First-principles data

[r²SCAN] tetragonal Ca2Rh5Ga2Sn (space group P4/mbm): electric field gradient V_zz at Ca = 2.76 ×10²¹ V/m², EFG asymmetry parameter η at the Ca site = 0.93, Ca quadrupolar coupling magnitude = 2.72 MHz, highest Ca NQR frequency = 0.530 MHz, electric field gradient V_zz at Ga = 0.84 ×10²¹ V/m², EFG asymmetry parameter η at the Ga site = 0.35
[r²SCAN+U] CuFe2(P2O7)2 (space group P21/c): electric field gradient V_zz at Cu = -9.42 ×10²¹ V/m², EFG asymmetry parameter η at the Cu site = 0.08, Cu quadrupolar coupling magnitude = 50.1 MHz, highest Cu NQR frequency = 25.1 MHz, electric field gradient V_zz at Fe = 2.39 ×10²¹ V/m², EFG asymmetry parameter η at the Fe site = 0.66